crystal  system  theory  remark  initial-state contribution to the O 1s binding energy shift from the average over O atoms in the defect-free film [eV]  O 1s BE shift (initial state only, same atom, defective minus pristine) [eV]
low-density amorphous structure of InGaZnO4 at 5.24 grams per cubic centimetre  O atom (bonded to 1 In and 2 Ga; 2.85 Å from the defect) at interstitial H (charge -1; as H on metal; nearest metals Ga at 1.6 Å, Zn at 2.4 Å, Zn at 2.4 Å, Zn at 2.8 Å and In at 3.0 Å)  r2SCAN meta-GGA  not checked against measurements; a learned potential made the glass; usually not the lowest form at this charge; without the cell's charged background, about 0.2 eV higher per unit of positive charge; with the core hole its sign may differ  -0.21  -0.16